The reaction Si-O + NH3 → Si-NH2 + H-O of one molecule with one Si-O bond in amorphous SiO2 of ordinary density, built by bond switching (at one 1.61 Å bond picked as typical, with the attacked Si bonded to 4 O, and the leaving O to 2 Si at an angle of 146° to the bond) was studied in r2SCAN+rVV10 (remark: barely checked against measurements; the glass is a bond-switching model; other bonds change too; probably about 0.2 eV too low, to judge by coupled cluster on molecules; includes the molecule's move from another atom, where it may react more easily), where its barrier height from the molecule's lowest-energy configuration adjacent to the bond equals 1.93 eV.

The reaction Si2H5* → SiH2* + SiH3* (decomposition of an adsorbed fragment; the group's SiH3 moves to a surface Ge atom that is three or more bonds from its site, and its Si atom bonds to a surface Ge atom that is two bonds from its site) at the two atoms of one dimer (Ge-Si2H5 and Ge-H) on otherwise clean silicon (001)-(2×1) surface whose top atomic layer is germanium (2.36 nm² cell) was studied in RPBE//r2SCAN+rVV10 (remark: r2SCAN+rVV10 missed its lab check on barriers; a lower path may exist; a state with two lone dangling bonds may have a lower, spin-polarized form), where its E_a equals 2.48 eV and its reverse barrier equals 1.89 eV.

Within HSE06-D3(BJ)//r2SCAN+rVV10, the etch step (*Si)(*SiH)2SiCl + H2O(g) → (*Si)(*SiH)SiCl(OH) + *SiH2 (H2O breaking the Si-Si chain bond) on Si(110):H (1 H per top Si) (1.25 nm² cell) (remark: r2SCAN+rVV10 missed its lab check on barriers) is found to have an activation barrier relative to the adsorbed reactants of 2.61 eV, a ΔE_TS vs. isolated reactants of 2.44 eV and a reverse barrier of 1.80 eV.

The ligand transfer F* + AlCl(CH3)2 → Cl* + AlF(CH3)2, which hands Cl to a top Hf atom (originally bonded to 5 F and 3 O; already with 1 Cl in place of as many F) on fluorinated (-111) surface of monoclinic HfO2 with 18.3 F atoms per nm² (1.31 nm² cell) was studied in r2SCAN+rVV10 (remark: this method missed its lab check on barriers; a lower path may exist; the starting surface has a lower form; the surface is metastable, as it has a lower form), where its activation barrier relative to the adsorbed state equals 0.81 eV, its ΔE_TS (relative to the separated reactants) equals -0.64 eV and its reverse barrier height referenced to the adsorbed products equals 0.23 eV.

Within HSE06-D3(BJ)//r2SCAN+rVV10, the reaction BH2* → BH* + H* (decomposition of an adsorbed fragment; the group's H moves to a surface Ge atom that is two bonds from its site, and its B atom bonds to a surface Ge atom that is bonded to its site) at the two atoms of one dimer (Ge-BH2 and Ge-H) on otherwise bare Ge(001)-(2×1) strained −3.0% in plane (2.41 nm² cell) (remark: r2SCAN+rVV10 missed its lab check on barriers; the surface rearranged as it relaxed) is found to have an E_a of 1.76 eV and a reverse barrier of 1.11 eV.

Within r2SCAN+rVV10, the reaction NH3(g) + CH3* → NH2* + CH4(g) (exchange with a surface group; the molecule's H atom bonds to the surface group's C atom, and the rest of the molecule stays on the surface) at a surface Ga atom on otherwise H-covered GaN(0001), with one In atom in the nearest like top site that isn't bonded to the site (H on three top atoms in four, a neighbouring Ga bears H, 1.05 nm² cell) (remark: not checked against measurements) is found to have an activation barrier relative to the adsorbed state of 1.49 eV, an energy of the transition state above the separated reactants of -0.45 eV and an E_b,rev referenced to the adsorbed products of 0.23 eV.

Within RPBE//r2SCAN+rVV10, the reaction nPrCOOH → C4H7O2* + H* (by C-H scission; nPrCOOH = butanoic acid) on Ru(0001) (clean surface) (1.01 nm² cell) (remark: r2SCAN+rVV10 missed its lab check on barriers) is found to have an activation energy from the adsorbed state of 1.05 eV and a saddle-point energy relative to the isolated reactants of 0.99 eV.

Within ωB97M-V//r2SCAN+rVV10, the reaction O-H* + O-AlMe2* → (O)2AlMe* + CH4 (later ligand exchange; following O-H* + AlMe3 → O-AlMe2* + CH4; the grafted Al is bonded to one O and one OH of the surface) on amorphous InGaZnO4 with an areal OH density of 6.9 groups/nm² (1.16 nm² cell) (remark: r2SCAN+rVV10 missed its lab check on barriers; one patch of a glass that a learned potential made) is found to have an E_a of 1.12 eV and an E_b,rev referenced to the adsorbed products of 1.74 eV.

Within RPBE//r2SCAN+rVV10, the reaction PhPO3H2 → C6H6O3P* + H* (by O-H scission; PhPO3H2 = phenylphosphonic acid) on W(110) (clean surface) (1.13 nm² cell) (remark: r2SCAN+rVV10 missed its lab check on barriers) is found to have an activation energy from the adsorbed state of 0.21 eV and a saddle-point energy relative to the isolated reactants of -1.41 eV.

Within HSE06-D3(BJ)//r2SCAN+rVV10, the reaction N-H* + MoCp2H2 → N-MoH(C5H5)2* + H2 (MoCp2H2 = bis(cyclopentadienyl)dihydridomolybdenum) on amorphous Si3N4 with 4.3 NH2 and 4.3 NH per nm² (1.16 nm² cell) (remark: r2SCAN+rVV10 missed its lab check on barriers; its edge-sharing tetrahedra may be unusually reactive; one patch of a glass that a learned potential made; the slab has a lower form) is found to have an activation energy from the adsorbed state of 2.81 eV and a saddle-point energy relative to the isolated reactants of 1.82 eV.

The reaction Hf(OtBu)4 → Hf(OtBu)3* + OtBu* (Hf(OtBu)4 = tetrakis(tert-butoxo)hafnium) on a-Ta2O5 slab with 4.7 surface OH per nm² (1.27 nm² cell) was studied in rev-vdW-DF2//r2SCAN+rVV10 (remark: r2SCAN+rVV10 missed its lab check on barriers; crowded by its periodic images; one patch of a glass that a learned potential made; the slab has a lower form), where its activation energy from the adsorbed state equals 0.72 eV and its saddle-point energy relative to the isolated reactants equals -1.30 eV.

Within rev-vdW-DF2//r2SCAN+rVV10, the reaction H(g) + CH3* → CH2* + H2(g) (abstraction by a radical) at a surface Si atom at a step's edge on 4H-polytype SiC, (000-1) surface with bilayer steps, remaining dangling bonds terminated by H (a neighbouring Si bears H, 2.62 nm² cell) (remark: r2SCAN+rVV10 missed its lab check on barriers; a barrierless path may exist) is found to have an activation barrier relative to the adsorbed state of 0.11 eV, an energy of the transition state above the separated reactants of 0.02 eV, an E_b,rev referenced to the adsorbed products of 0.40 eV and an overall barrier height, largest energy difference between any state and a later, higher one, counting desorption of 0.11 eV.